PBEsol on r2SCAN+rVV10 geometries gives a freestanding ZrO2 membrane with (-101) faces and 8 cation layers, derived from the monoclinic P21/c polymorph (pristine surfaces, ε_biaxial = +3%) (remark: not checked against measurements) a surface energy (mean of both faces, relative to the equally strained crystal) of 1.18 J/m², an energy relative to the bulk monoclinic (P21/c) phase without strain of 428.7 meV per cation, an energy of the equally strained crystal that it was cut from relative to the bulk monoclinic (P21/c) phase without strain of 83.9 meV per cation and a magnitude of the difference between its faces' vacuum levels of 0.00 eV.

HSE06 on r2SCAN+rVV10 geometries predicts that a freestanding Hf0.5Zr0.5O2 membrane with (001) faces and 8 cation layers, derived from the tetragonal P42/nmc polymorph (Miller indices referred to a 3.6 × 3.6 × 5.2 Å cell, alternating Hf and Zr planes, clean surface) (remark: not checked against measurements) has a surface energy (mean of both faces) of 1.30 J/m², an energy relative to the bulk monoclinic (P21/c) phase of 384.3 meV per cation, an energy of the crystal that it was cut from relative to the bulk monoclinic (P21/c) phase of 124.3 meV per cation and a magnitude of the difference between its faces' vacuum levels of 0.00 eV.

LDA on r2SCAN+rVV10 geometries predicts that a freestanding HfO2 membrane with (110) faces and 4 cation layers, derived from the tetragonal P42/nmc polymorph (Miller indices based on a 3.6 × 3.6 × 5.2 Å unit cell, in-plane lattice constants relaxed with symmetry imposed, areas taken before relaxation, unpassivated) (remark: not checked against measurements; keeps its phase only while its symmetry is held) has a surface energy (mean of both faces) of 2.31 J/m², an energy relative to the bulk monoclinic (P21/c) phase of 1050.2 meV per cation and a magnitude of the difference between its faces' vacuum levels of 0.00 eV.

one-shot HSE06 on r2SCAN+rVV10 orbitals and geometries predicts that a free-standing (112)-oriented anatase TiO2 film (I41/amd, 6 cation layers thick) (pristine surfaces, ε_biaxial = -2%) (remark: not checked against measurements) has a surface energy (mean of both faces, relative to the equally strained crystal) of 0.93 J/m².

RPBE//rev-vdW-DF2 gives the (101) face of orthorhombic iridium monosilicide (IrSi) (Pnma, no. 62) (outer planes as cut: Si/Ir2/Ir2/Si at depths of 0.0/0.2/1.9/2.1 Å, axes: 5.6 × 3.3 × 6.3 Å) (remark: not checked against measurements) a surface energy (at mid-range chemical potentials) of 2.51 J/m².

RPBE//rev-vdW-DF2 gives the (111) surface of RuSi (Pm-3m) (outer planes as cut: Si/Ru/Si/Ru at depths of 0.0/0.8/1.7/2.5 Å) (remark: not checked against measurements) a surface energy (at mid-range chemical potentials) of 1.71 J/m².

optB88-vdW//rev-vdW-DF2 gives the (211) surface of CuAl2 (I4/mcm) (outer planes as cut: Al/Al/Al/Al at depths of 0.0/0.3/0.4/0.7 Å, axes: 6.0 × 6.0 × 4.9 Å) (remark: not checked against measurements) a surface energy (at mid-range chemical potentials) of 1.06 J/m².

r2SCAN on r2SCAN+rVV10 geometries predicts that an unsupported ultrathin film of alpha-phase Ga2O3 (corundum, R-3c) consisting of 3 cation layers parallel to (11-20) (Miller indices referred to a 5.0 × 5.0 × 13.4 Å cell, clean surface) (remark: not checked against measurements; it may have no barrier to the lower form; only metastable) has a surface energy (mean of both faces) of 1.67 J/m², an energy relative to the bulk β (C2/m) phase of 702.6 meV per cation and a magnitude of the difference between its faces' vacuum levels of 0.00 eV.

RPBE//rev-vdW-DF2 predicts that the cubic Mo3Al(111) surface (Pm-3n, no. 223) (outer planes as cut: Mo3/Al/Mo3/Al at depths of 0.0/0.7/1.4/2.1 Å) (remark: not checked against measurements) has a surface energy (at mid-range chemical potentials) of 3.05 J/m².